Simulation summary

When Fe₄Co₃Ni (P4/mmm) is calculated with MEAM (force field), the C44 is 144.9 GPa.
When Ta4Ru2C3N3 (P-62m) is calculated with SevenNet-l3i5 (machine-learned potential), the C44 is 55.02 GPa.
When ScCu (Pm-3m) (in the unit cell of ScAg) is calculated with r2SCAN, the C44 is 31.11 GPa, the Poisson's ratio νH in the Hill approximation is 0.239, the longitudinal sound velocity vl (polycrystalline) is 4.301 km s⁻¹, the isotropic aggregate VS is 2.519 km s⁻¹ and the Debye characteristic temperature from elastic data is 306.9 K.
When Tl₂Te₅ (I4/m) is calculated with PBEsol, the C44 is 6.12 GPa, the Poisson's ratio νH in the Hill approximation is 0.258, the longitudinal sound velocity vl (polycrystalline) is 2.126 km s⁻¹, the isotropic aggregate VS is 1.215 km s⁻¹ and the Debye characteristic temperature from elastic data is 124.6 K.
When MgCdSn₂O₆ (R3) is calculated with SevenNet-0 (machine-learned potential), the C44 is 40.35 GPa, the Poisson's ratio νH in the Hill approximation is 0.330, the longitudinal sound velocity vl (polycrystalline) is 5.670 km s⁻¹, the isotropic aggregate VS is 2.854 km s⁻¹ and the Debye characteristic temperature from elastic data is 409.4 K.
When InAl7P8 (R3m) is calculated with PET-MAD-S 1.6 (machine-learned potential), the C44 is 39.02 GPa.
When δ-TiN is calculated with PBEsol, the C44 is 173.3 GPa, the Poisson's ratio νH in the Hill approximation is 0.223, the longitudinal sound velocity vl (polycrystalline) is 10.19 km s⁻¹, the isotropic aggregate VS is 6.083 km s⁻¹ and the Debye characteristic temperature from elastic data is 953.0 K. When it is measured, the C44 is 163 GPa (cubic), the Poisson's ratio is 0.25, the longitudinal speed of sound is 9.4 km/s (Brillouin scattering), the transverse speed of sound is 5.72 km/s (Brillouin scattering) and the Debye temperature is 636 K (rock-salt (B1)).
When fcc Ir (Fm-3m) is calculated with PBEsol, the C44 is 285.1 GPa, the Poisson's ratio νH in the Hill approximation is 0.243, the longitudinal sound velocity vl (polycrystalline) is 5.614 km s⁻¹, the isotropic aggregate VS is 3.271 km s⁻¹ and the Debye characteristic temperature from elastic data is 447.4 K. Measurements on Ir (Fm-3m) find a C44 of 256 GPa (single crystal, 300 K), a Poisson's ratio of 0.26 (fcc, 298 K, annealed), a longitudinal speed of sound of 5.416 km/s (cubic, 0 K), a transverse speed of sound of 3050 m/s (fcc) and a Debye temperature of 420 K (calorimetric, limit T to 0 K).